the reaction (Cp)* → cyclo[CCHCHCHCH]* + H* on Ir(111) precovered with 3.9 N per nm², 1.03 nm² cell / harmonic transition-state theory on r2SCAN+rVV10//rev-vdW-DF2 (remark: the same calculation in rev-vdW-DF2 missed its lab check on clean surfaces' barriers) / lg(k_fwd/s⁻¹) at 200 °C: 2.5 / lg(k_fwd/s⁻¹) at 300 °C: 4.6 / lg(k_fwd/s⁻¹) at 400 °C: 6.0 / base-10 logarithm of the per-site reverse rate constant in s⁻¹ at 300 °C and unit coverages: 7.9
CH3OH* → CH3* + OH* on PF3-precovered Ru(0001) (2.9 PF3/nm²), cell cross-section 1.02 nm^2 / harmonic transition-state theory on RPBE//rev-vdW-DF2 (remark: the program warned about an electronic state) / lg(k_fwd/s⁻¹) at 200 °C: -5.3 / lg(k_fwd/s⁻¹) at 300 °C: -2.0 / lg(k_fwd/s⁻¹) at 400 °C: 0.3 / base-10 logarithm of the per-site reverse rate constant in s⁻¹ at 300 °C and unit coverages: -6.0 / log₁₀ of the reaction probability per gas-surface collision at 300 °C, without blocking by the layer: -17.0
MoBr4(ads) → MoBr3(ads) + Br(ads) on Mo(110) at a C2H5 precoverage of 3.6 nm⁻², cell cross-section 1.12 nm^2 / harmonic transition-state theory on rev-vdW-DF2 (remark: this method missed its lab check on clean surfaces' barriers; an adsorbed state may be short-lived; the saddle has no imaginary mode on a rigid slab; an earlier saddle may be higher; may be too fast, as any rise to the separated fragments isn't counted; further bonds break past the saddle) / lg(k_fwd/s⁻¹) at 200 °C: 9.8 / lg(k_fwd/s⁻¹) at 300 °C: 10.3 / lg(k_fwd/s⁻¹) at 400 °C: 10.7
CoH(PF3)4* → Co(PF3)4* + H* on I-precovered, Si-terminated CoSi2(111) (4.7 I/nm²), cell cross-section 1.49 nm^2 / harmonic transition-state theory on RPBE//rev-vdW-DF2 (remark: may be too fast, as any rise to the separated fragments isn't counted; the reactant is unbound in this method, so this means little) / lg(k_fwd/s⁻¹) at 200 °C: -6.3 / lg(k_fwd/s⁻¹) at 300 °C: -3.1 / lg(k_fwd/s⁻¹) at 400 °C: -0.7